## the reaction Hf(NH3)I* → HfI* + NH3* on Hf/N-terminated HfN(100)
harmonic transition-state theory on rev-vdW-DF2 results
remark: this method missed its lab check on barriers; the saddle is mainly another motion than the bond's breaking
log10(k1/s⁻¹), forward step, T = 200 °C: 5.1
log10(k1/s⁻¹), forward step, T = 300 °C: 6.3
log10(k1/s⁻¹), forward step, T = 400 °C: 7.1
log10 of the reverse reaction rate per site in s⁻¹ at unit coverages and 300 °C: 7.5